First-principles data

monoclinic ordered Zn0.5Cd0.3Hg0.2Se0.2Te0.8 (space group Pm) by r2SCAN0 (remark: doubtful: it includes the strain energy of another functional's geometry) -> alloy formation enthalpy from the R3m parent compounds Cd4HgSeTe4 and Zn4HgSeTe4 3.446 meV/atom